Computed values

compound & method & result \\
\hline
vapor-phase abstraction reaction of GeH$_{4}$ with fluorine atoms producing GeH$_{3}$ and HF & ωB97X-D3(BJ) & new F–H bond length in the second product 0.93 Å; MBO(F–H) for the new bond in the second product 0.97; Hirshfeld charge on F in the second product -0.22 e \\
gas-phase oxidative addition RhCp(CO) + HF → RhHCpF(CO) & ωB97X-D3(BJ) & d(F–H) of the broken bond in the product 2.39 Å; Mayer bond order (MBO) of the cleaved F–H bond in the product 0.00; interatomic distance R(Rh-F) of the newly created bond in the product 1.97 Å; Mayer bond order of the product's new rhodium–fluorine bond 0.67; interatomic distance R(Rh-H) of the newly created bond in the product 1.53 Å; Mayer bond order of the product's new rhodium–hydrogen bond 0.87 \\